First-principles data

Mn<sub>2</sub>Ni<sub>3</sub>Ir<sub>3</sub> (Pmmm); r²SCAN; magnetisation 0.90 T; spin polarisation at Fermi level 40 %